{"compound": "LaNiZn", "space_group": "P-62m", "system": "at the r2SCAN equilibrium geometry", "method": "r2SCAN + Boltzmann transport with a constant mean free path", "remark": "this method missed its lab check; the bands' parts of the mean Hall coefficient nearly cancel, so unequal scattering could change even its sign", "apparent carrier density from the size of the mean Hall coefficient at 295 K [×10²² cm⁻³]": 19.8, "Hall mobility at 295 K per nm of mean free path [cm²/(V s)]": 0.211}
{"compound": "La4C5Cl2", "space_group": "C2/m", "system": "r2SCAN structure, axes b < c < a", "method": "HSE06 + Boltzmann transport with a constant mean free path", "remark": "the same calculation in r2SCAN missed its lab check", "apparent carrier density from the size of the mean Hall coefficient at 295 K [×10²² cm⁻³]": 1.32, "Hall mobility at 295 K per nm of mean free path [cm²/(V s)]": 1.55}
{"compound": "B4Os5Sc2", "space_group": "Pbam", "system": "r2SCAN cell and atomic positions, with b > a > c", "method": "r2SCAN+SOC + Boltzmann transport with a constant mean free path", "remark": "the same calculation in r2SCAN missed its lab check; so anisotropic that a polycrystal's value can lie far from the mean", "apparent carrier density from the size of the mean Hall coefficient at 295 K [×10²² cm⁻³]": 0.718, "Hall mobility at 295 K per nm of mean free path [cm²/(V s)]": 1.60}
{"compound": "Nb3PbS6", "space_group": "P6_3/mcm", "system": "at the r2SCAN equilibrium geometry", "method": "r2SCAN + Boltzmann transport with a constant mean free path", "remark": "this method missed its lab check; so anisotropic that a polycrystal's value can lie far from the mean; numerically unsure, as it hardly conducts in one direction", "apparent carrier density from the size of the mean Hall coefficient at 295 K [×10²² cm⁻³]": 0.562}
{"compound": "CsCl-type HgLi", "space_group": "Pm-3m", "system": "at the r2SCAN equilibrium geometry", "method": "LAK + Boltzmann transport with a constant mean free path", "remark": "the same calculation in r2SCAN missed its lab check", "apparent carrier density from the size of the mean Hall coefficient at 295 K [×10²² cm⁻³]": 8.98, "Hall mobility at 295 K per nm of mean free path [cm²/(V s)]": 0.758}
{"compound": "hexagonal Laves phase Ir2Mg", "system": "at the r2SCAN equilibrium geometry", "method": "r2SCAN + Boltzmann transport with a constant mean free path", "remark": "this method missed its lab check", "apparent carrier density from the size of the mean Hall coefficient at 295 K [×10²² cm⁻³]": 2.57, "Hall mobility at 295 K per nm of mean free path [cm²/(V s)]": 2.23}
{"compound": "B2CI5La4", "space_group": "C2/m", "system": "crystal structure from r²SCAN, cell edges b, c, a in order of increasing length", "method": "LAK + Boltzmann transport with a constant mean free path", "remark": "the same calculation in r2SCAN missed its lab check; without dispersion, so weakly bound layers or chains may lie too far apart; so anisotropic that a polycrystal's value can lie far from the mean; numerically unsure, as it hardly conducts in one direction", "apparent carrier density from the size of the mean Hall coefficient at 295 K [×10²² cm⁻³]": 0.0255}
{"compound": "monoclinic Ge2LaPt2", "space_group": "P2_1/c", "system": "crystal structure from r²SCAN, cell edges b, c, a in order of increasing length", "method": "LAK + Boltzmann transport with a constant mean free path", "remark": "the same calculation in r2SCAN missed its lab check; so anisotropic that a polycrystal's value can lie far from the mean", "apparent carrier density from the size of the mean Hall coefficient at 295 K [×10²² cm⁻³]": 16.5, "Hall mobility at 295 K per nm of mean free path [cm²/(V s)]": 0.177}
{"compound": "Ga3Rh", "space_group": "P4_2/mnm", "system": "at the r2SCAN equilibrium geometry", "method": "r2SCAN+SOC + Boltzmann transport with a constant mean free path", "remark": "the same calculation in r2SCAN missed its lab check", "apparent carrier density from the size of the mean Hall coefficient at 295 K [×10²² cm⁻³]": 1.65, "Hall mobility at 295 K per nm of mean free path [cm²/(V s)]": 0.621}
{"compound": "CuNbTe2", "space_group": "P21/m", "system": "r2SCAN structure, axes b < a < c", "method": "r2SCAN + Boltzmann transport with a constant mean free path", "remark": "this method missed its lab check; the bands' parts of the mean Hall coefficient nearly cancel, so unequal scattering could change even its sign; so anisotropic that a polycrystal's value can lie far from the mean", "apparent carrier density from the size of the mean Hall coefficient at 295 K [×10²² cm⁻³]": 2.50, "Hall mobility at 295 K per nm of mean free path [cm²/(V s)]": 0.615}
{"compound": "B19 IrW", "system": "structure optimized with r2SCAN, axes chosen so that c > a > b", "method": "LAK + Boltzmann transport with a constant mean free path", "remark": "the same calculation in r2SCAN missed its lab check", "apparent carrier density from the size of the mean Hall coefficient at 295 K [×10²² cm⁻³]": 4.52, "Hall mobility at 295 K per nm of mean free path [cm²/(V s)]": 1.76}
{"compound": "RhSr2", "space_group": "Fm-3m", "system": "at the r2SCAN equilibrium geometry", "method": "r2SCAN + Boltzmann transport with a constant mean free path", "remark": "this method missed its lab check; the lattice has imaginary phonons at 295 K in one or more functionals", "apparent carrier density from the size of the mean Hall coefficient at 295 K [×10²² cm⁻³]": 6.01, "Hall mobility at 295 K per nm of mean free path [cm²/(V s)]": 0.620}